Relaxed structures from a DFT study of the reaction Ge2H6(g) → Ge2H5* + H* (dissociative adsorption) at the two atoms of one dimer (bare Ge and bare Ge) on otherwise Cl-covered Ge(001)-2×1

They can include metastable forms and reference structures, such as a clean host or a free molecule. Learned potentials proposed many of the starting structures, and made any amorphous part.

A slab (Cl14Ge114H38), relaxed in r2SCAN+rVV10 with the first 64 atoms held:
166
Lattice="16.001 0 0 0 16.001 0 0 0 27.5" pbc="T T F"
H 2 0.829 6
H 6 0.829 6
H 10.001 0.829 6
H 14.001 0.829 6
H 2 3.171 6
H 6 3.171 6
H 10.001 3.171 6
H 14.001 3.171 6
H 2 4.829 6
H 6 4.829 6
H 10.001 4.829 6
H 14.001 4.829 6
H 2 7.171 6
H 6 7.171 6
H 10.001 7.171 6
H 14.001 7.171 6
H 2 8.83 6
H 6 8.83 6
H 10.001 8.83 6
H 14.001 8.83 6
H 2 11.172 6
H 6 11.172 6
H 10.001 11.172 6
H 14.001 11.172 6
H 2 12.83 6
H 6 12.83 6
H 10.001 12.83 6
H 14.001 12.83 6
H 2 15.172 6
H 6 15.172 6
H 10.001 15.172 6
H 14.001 15.172 6
Ge 2 2 7
Ge 6 2 7
Ge 10.001 2 7
Ge 14.001 2 7
Ge 2 6 7
Ge 6 6 7
Ge 10.001 6 7
Ge 14.001 6 7
Ge 2 10.001 7
Ge 6 10.001 7
Ge 10.001 10.001 7
Ge 14.001 10.001 7
Ge 2 14.001 7
Ge 6 14.001 7
Ge 10.001 14.001 7
Ge 14.001 14.001 7
Ge 0 2 8.414
Ge 4 2 8.414
Ge 8.001 2 8.414
Ge 12.001 2 8.414
Ge 0 6 8.414
Ge 4 6 8.414
Ge 8.001 6 8.414
Ge 12.001 6 8.414
Ge 0 10.001 8.414
Ge 4 10.001 8.414
Ge 8.001 10.001 8.414
Ge 12.001 10.001 8.414
Ge 0 14.001 8.414
Ge 4 14.001 8.414
Ge 8.001 14.001 8.414
Ge 12.001 14.001 8.414
Ge 4.031 0 9.824
Ge 7.978 0 9.825
Ge 12.028 0 9.824
Ge 15.974 0 9.822
Ge 4.028 4 9.823
Ge 7.978 4.001 9.825
Ge 12.027 3.999 9.824
Ge 15.964 4.002 9.826
Ge 4.024 8 9.82
Ge 7.976 8.001 9.815
Ge 12.033 8 9.82
Ge 15.968 8.001 9.819
Ge 4.028 12 9.823
Ge 7.978 12.001 9.825
Ge 12.027 12.001 9.824
Ge 15.964 11.999 9.826
Ge 10.001 8 11.147
Ge 2.001 0 11.159
Ge 10.004 0 11.169
Ge 1.997 3.998 11.155
Ge 10.003 4.001 11.169
Ge 1.995 8.001 11.153
Ge 1.997 12.003 11.155
Ge 10.003 12 11.169
Ge 6.005 0 11.312
Ge 14.004 0 11.309
Ge 6.004 4 11.309
Ge 13.992 4.012 11.321
Ge 6.001 8 11.295
Ge 14.005 8 11.311
Ge 6.004 12.002 11.309
Ge 13.992 11.988 11.321
Ge 2 2.001 12.535
Ge 10.007 2.001 12.547
Ge 1.992 6 12.528
Ge 10.031 6.012 12.533
Ge 1.992 10.001 12.528
Ge 10.032 9.988 12.533
Ge 2 14 12.535
Ge 10.007 13.999 12.547
Ge 6.007 2.002 12.77
Ge 13.999 2 12.762
Ge 6.002 6.01 12.756
Ge 13.956 6.012 12.783
Ge 6.002 9.992 12.755
Ge 13.956 9.988 12.783
Ge 6.006 14 12.769
Ge 13.998 14 12.762
Ge 0.088 2.001 14.077
Ge 3.913 2 14.077
Ge 8.093 2.004 14.093
Ge 11.921 2.011 14.092
Ge 0.071 5.998 14.062
Ge 3.909 6 14.066
Ge 8.099 6.011 14.061
Ge 11.885 6.169 14.135
Ge 11.885 9.833 14.134
Ge 0.071 10.002 14.062
Ge 3.909 10.002 14.065
Ge 8.098 9.99 14.058
Ge 0.087 14 14.077
Ge 3.913 14.001 14.077
Ge 8.092 13.997 14.093
Ge 11.92 13.989 14.093
Ge 8.995 8.001 15.181
Ge 0.739 -0.001 15.33
Ge 3.259 0 15.332
Ge 8.75 0 15.342
Ge 11.274 0 15.342
Ge 0.737 4.006 15.327
Ge 3.259 4.004 15.325
Ge 8.792 4.019 15.302
Ge 11.312 4.07 15.278
Ge 0.722 8 15.311
Ge 3.243 8.002 15.308
Ge 11.309 11.931 15.28
Ge 0.736 11.994 15.327
Ge 3.258 11.998 15.325
Ge 8.789 11.98 15.301
Ge 11.496 8.002 15.837
H 8.026 8.01 16.67
Cl 4.016 4.022 17.346
Cl 11.98 4.078 17.34
Cl 3.992 8.007 17.342
Cl 15.971 8 17.335
Cl 8.077 11.889 17.35
Cl 11.975 11.919 17.342
Cl 4.011 11.983 17.347
Cl 0.004 -0.001 17.354
Cl 3.996 0.001 17.356
Cl 8.013 -0.001 17.367
Cl 11.998 0.001 17.37
Cl 0.011 4.005 17.355
Cl 8.086 4.102 17.354
Cl 0.01 11.995 17.355
H 6.815 6.725 18.323
Ge 7.684 7.97 18.27
H 6.87 9.247 18.393
H 10.542 6.642 18.944
H 10.578 9.157 19.044
Ge 9.81 7.895 19.389
H 9.491 7.841 20.877

A slab (Cl14Ge114H38), relaxed in r2SCAN+rVV10 with the first 64 atoms held:
166
Lattice="16.001 0 0 0 16.001 0 0 0 27.5" pbc="T T F"
H 2 0.829 6
H 6 0.829 6
H 10.001 0.829 6
H 14.001 0.829 6
H 2 3.171 6
H 6 3.171 6
H 10.001 3.171 6
H 14.001 3.171 6
H 2 4.829 6
H 6 4.829 6
H 10.001 4.829 6
H 14.001 4.829 6
H 2 7.171 6
H 6 7.171 6
H 10.001 7.171 6
H 14.001 7.171 6
H 2 8.83 6
H 6 8.83 6
H 10.001 8.83 6
H 14.001 8.83 6
H 2 11.172 6
H 6 11.172 6
H 10.001 11.172 6
H 14.001 11.172 6
H 2 12.83 6
H 6 12.83 6
H 10.001 12.83 6
H 14.001 12.83 6
H 2 15.172 6
H 6 15.172 6
H 10.001 15.172 6
H 14.001 15.172 6
Ge 2 2 7
Ge 6 2 7
Ge 10.001 2 7
Ge 14.001 2 7
Ge 2 6 7
Ge 6 6 7
Ge 10.001 6 7
Ge 14.001 6 7
Ge 2 10.001 7
Ge 6 10.001 7
Ge 10.001 10.001 7
Ge 14.001 10.001 7
Ge 2 14.001 7
Ge 6 14.001 7
Ge 10.001 14.001 7
Ge 14.001 14.001 7
Ge 0 2 8.414
Ge 4 2 8.414
Ge 8.001 2 8.414
Ge 12.001 2 8.414
Ge 0 6 8.414
Ge 4 6 8.414
Ge 8.001 6 8.414
Ge 12.001 6 8.414
Ge 0 10.001 8.414
Ge 4 10.001 8.414
Ge 8.001 10.001 8.414
Ge 12.001 10.001 8.414
Ge 0 14.001 8.414
Ge 4 14.001 8.414
Ge 8.001 14.001 8.414
Ge 12.001 14.001 8.414
Ge 4.029 0 9.823
Ge 7.978 0.001 9.823
Ge 12.032 0.001 9.82
Ge 15.975 0 9.821
Ge 4.027 4 9.822
Ge 7.979 4.001 9.824
Ge 12.031 3.998 9.82
Ge 15.965 4.002 9.826
Ge 4.024 8.002 9.821
Ge 7.976 8.002 9.818
Ge 12.03 8.003 9.823
Ge 15.966 8.001 9.82
Ge 4.028 11.999 9.825
Ge 7.978 11.999 9.827
Ge 12.023 11.999 9.827
Ge 15.963 11.999 9.827
Ge 10.008 0.005 11.159
Ge 1.997 3.996 11.155
Ge 10.009 4.002 11.161
Ge 1.995 7.999 11.154
Ge 9.998 8.011 11.156
Ge 1.997 12 11.157
Ge 10 11.994 11.178
Ge 2.002 15.998 11.16
Ge 6.003 0 11.308
Ge 14.005 -0.001 11.308
Ge 6.002 3.999 11.306
Ge 13.993 4.011 11.319
Ge 6.001 8.004 11.297
Ge 14.002 8.001 11.314
Ge 6.005 11.997 11.313
Ge 13.989 11.987 11.322
Ge 2 1.998 12.535
Ge 10.009 2.004 12.538
Ge 1.993 5.998 12.529
Ge 10.044 6.012 12.522
Ge 1.989 9.998 12.531
Ge 2.001 13.998 12.537
Ge 10.014 14.008 12.534
Ge 10.014 9.991 12.564
Ge 6.005 2.001 12.765
Ge 13.997 2 12.761
Ge 5.999 6.009 12.75
Ge 13.953 6.01 12.782
Ge 6.006 9.99 12.771
Ge 13.948 9.988 12.788
Ge 6.004 14.001 12.764
Ge 13.998 14 12.762
Ge 8.107 6.003 14.028
Ge 0.086 1.998 14.075
Ge 3.914 1.997 14.076
Ge 8.094 2.003 14.079
Ge 11.918 2.011 14.089
Ge 0.069 5.995 14.058
Ge 3.909 5.998 14.069
Ge 11.886 6.168 14.14
Ge 0.066 10.003 14.063
Ge 3.906 9.998 14.07
Ge 8.085 9.984 14.115
Ge 0.087 13.998 14.077
Ge 3.915 14 14.079
Ge 8.098 14.005 14.068
Ge 11.919 13.991 14.089
Ge 11.881 9.829 14.152
Ge 8.999 7.97 15.194
Ge 8.747 0.003 15.332
Ge 11.27 0 15.338
Ge 0.732 4.004 15.324
Ge 3.254 3.999 15.323
Ge 8.786 4.019 15.283
Ge 11.306 4.067 15.278
Ge 0.712 7.997 15.308
Ge 3.231 7.996 15.31
Ge 11.31 11.937 15.284
Ge 0.735 11.993 15.33
Ge 3.258 11.996 15.326
Ge 8.789 12.014 15.309
Ge 0.738 15.999 15.33
Ge 3.258 15.999 15.333
Ge 11.495 7.991 15.857
H 8.057 7.634 16.684
Cl 8.035 4.134 17.32
Cl 11.967 4.063 17.339
Cl 15.963 7.995 17.331
Cl 11.976 11.949 17.344
Cl 4.023 11.964 17.346
Cl 0.005 -0.002 17.355
Cl 7.995 0.046 17.35
Cl 11.993 0.003 17.367
Cl 0.009 4.003 17.353
Cl 3.996 4.004 17.352
Cl 3.94 7.971 17.363
Cl 0.012 11.994 17.358
Cl 8.084 12.16 17.356
Cl 3.992 15.996 17.358
H 6.66 9.487 17.477
Ge 7.675 8.497 18.019
H 8.997 9.175 18.349
H 5.868 5.943 18.876
Ge 6.897 6.815 19.562
H 8.103 6.029 20.038
H 6.279 7.607 20.707

A slab (Cl14Ge114H38), relaxed in r2SCAN+rVV10 with the first 64 atoms held:
166
Lattice="16.001 0 0 0 16.001 0 0 0 27.5" pbc="T T F"
H 2 0.829 6
H 6 0.829 6
H 10.001 0.829 6
H 14.001 0.829 6
H 2 3.171 6
H 6 3.171 6
H 10.001 3.171 6
H 14.001 3.171 6
H 2 4.829 6
H 6 4.829 6
H 10.001 4.829 6
H 14.001 4.829 6
H 2 7.171 6
H 6 7.171 6
H 10.001 7.171 6
H 14.001 7.171 6
H 2 8.83 6
H 6 8.83 6
H 10.001 8.83 6
H 14.001 8.83 6
H 2 11.172 6
H 6 11.172 6
H 10.001 11.172 6
H 14.001 11.172 6
H 2 12.83 6
H 6 12.83 6
H 10.001 12.83 6
H 14.001 12.83 6
H 2 15.172 6
H 6 15.172 6
H 10.001 15.172 6
H 14.001 15.172 6
Ge 2 2 7
Ge 6 2 7
Ge 10.001 2 7
Ge 14.001 2 7
Ge 2 6 7
Ge 6 6 7
Ge 10.001 6 7
Ge 14.001 6 7
Ge 2 10.001 7
Ge 6 10.001 7
Ge 10.001 10.001 7
Ge 14.001 10.001 7
Ge 2 14.001 7
Ge 6 14.001 7
Ge 10.001 14.001 7
Ge 14.001 14.001 7
Ge 0 2 8.414
Ge 4 2 8.414
Ge 8.001 2 8.414
Ge 12.001 2 8.414
Ge 0 6 8.414
Ge 4 6 8.414
Ge 8.001 6 8.414
Ge 12.001 6 8.414
Ge 0 10.001 8.414
Ge 4 10.001 8.414
Ge 8.001 10.001 8.414
Ge 12.001 10.001 8.414
Ge 0 14.001 8.414
Ge 4 14.001 8.414
Ge 8.001 14.001 8.414
Ge 12.001 14.001 8.414
Ge 4.027 0 9.822
Ge 7.977 0 9.824
Ge 12.032 0.001 9.82
Ge 15.974 0 9.822
Ge 4.027 4.001 9.823
Ge 7.978 4.001 9.824
Ge 12.03 4 9.822
Ge 15.966 4.001 9.825
Ge 4.024 8.001 9.82
Ge 7.977 8.001 9.818
Ge 12.031 8.002 9.823
Ge 15.966 8.001 9.821
Ge 4.028 11.999 9.824
Ge 7.978 12 9.826
Ge 12.025 11.999 9.826
Ge 15.964 11.999 9.827
Ge 2.001 -0.001 11.16
Ge 10.008 0.003 11.159
Ge 1.997 3.998 11.156
Ge 10.006 4.004 11.163
Ge 1.995 8 11.154
Ge 9.999 8.008 11.155
Ge 1.996 12.001 11.157
Ge 10.002 11.995 11.173
Ge 6.001 0.001 11.306
Ge 6.004 4.001 11.307
Ge 13.995 4.011 11.319
Ge 6 8.003 11.297
Ge 14.002 8.001 11.316
Ge 6.005 11.998 11.311
Ge 13.991 11.986 11.323
Ge 14.002 15.999 11.31
Ge 1.999 1.999 12.535
Ge 10.008 2.002 12.536
Ge 1.994 6 12.529
Ge 10.038 6.013 12.53
Ge 1.99 9.999 12.53
Ge 2 13.999 12.536
Ge 10.014 14.006 12.534
Ge 10.02 9.991 12.556
Ge 6.002 2.001 12.764
Ge 13.997 2 12.761
Ge 6.001 6.01 12.754
Ge 13.961 6.009 12.783
Ge 6.003 9.99 12.764
Ge 13.952 9.989 12.791
Ge 5.999 14.002 12.76
Ge 13.994 13.997 12.765
Ge 8.102 6.005 14.049
Ge 0.086 2 14.076
Ge 3.912 1.999 14.077
Ge 8.092 2 14.075
Ge 11.916 2.008 14.086
Ge 0.075 6 14.065
Ge 3.91 5.998 14.068
Ge 11.892 6.161 14.135
Ge 0.072 9.998 14.067
Ge 3.907 10.001 14.068
Ge 8.088 9.985 14.096
Ge 0.085 13.999 14.075
Ge 3.912 14 14.079
Ge 8.094 14.007 14.059
Ge 11.914 13.985 14.097
Ge 11.882 9.836 14.15
Ge 9.012 7.983 15.188
Ge 0.737 -0.001 15.33
Ge 3.258 -0.001 15.333
Ge 8.744 0 15.329
Ge 11.266 0 15.338
Ge 0.735 4.005 15.324
Ge 3.257 4.001 15.326
Ge 8.78 4.013 15.287
Ge 11.303 4.062 15.278
Ge 0.733 7.999 15.321
Ge 3.257 7.999 15.316
Ge 11.286 11.934 15.297
Ge 0.732 11.994 15.325
Ge 3.254 11.997 15.328
Ge 8.761 12.011 15.298
Ge 11.505 7.987 15.837
H 8.123 7.775 16.737
Cl 11.978 4.043 17.339
Cl 8 4.108 17.314
Cl 4.058 7.992 17.33
Cl 15.975 7.997 17.342
Cl 7.946 12.109 17.307
Cl 0 -0.001 17.353
Cl 7.997 0.029 17.35
Cl 11.985 0.004 17.368
Cl 0.007 4.002 17.352
Cl 3.994 4.009 17.352
Cl 11.929 11.935 17.367
Cl 0 11.997 17.351
Cl 3.986 11.982 17.357
Cl 3.994 15.999 17.357
H 9.368 9.549 17.929
Ge 8.349 8.456 18.213
H 6.96 9.036 18.436
H 10.265 5.959 18.915
Ge 9.156 6.694 19.641
H 8.002 5.788 20.019
H 9.693 7.426 20.864
